With rev-vdW-DF2//r2SCAN+rVV10, we obtain for the reaction O(g) → O(surface) on diamond(100)-(2×1), with one H on each dimer atom, after adsorbing 7.9 O per nm² (1.01 nm² cell) (remark: r2SCAN+rVV10 missed its lab check on metals) a mean ΔE_rxn from zero up to this coverage of -4.93 eV.